Computed values

compound  space group  functional  remark  total magnetic moment per atom [Bohr magnetons per atom]
Na$_{3}$Ti$_{2}$Si$_{2}$O$_{8}$(PO$_{4}$)  Cc  r²SCAN  -  0.0
NaHgSe  C2/m  r²SCAN  -  0.0
Pb$_{3}$Ti$_{2}$O$_{7}$  Imm2  r²SCAN  -  0.0
NaAcO  P4/nmm  r²SCAN  -  0.0
LaPtAl$_{4}$Ge$_{2}$  R$\bar{3}$m  r2SCAN+rVV10  -  0.0
Sr2CoH6  Fm-3m  r²SCAN  -  0.0
TcSn$_{2}$  I4/m  r²SCAN  -  0.0
Y$_{2}$SnSbTe$_{2}$  P$\bar{4}$m2  r2SCAN+rVV10  -  0.0
NiHfTe$_{2}$  P3m1  r²SCAN  -  0.0
Li$_{3}$Be$_{2}$I$_{7}$  C2  r2SCAN+rVV10  -  0.0
Tm$_{2}$Ag$_{4}$Zn$_{3}$  Fmmm  r²SCAN  4f moments left out  0.0
Hf3ZrHg5  I4mm  r2SCAN+rVV10  the magnetic order is undecided  0.2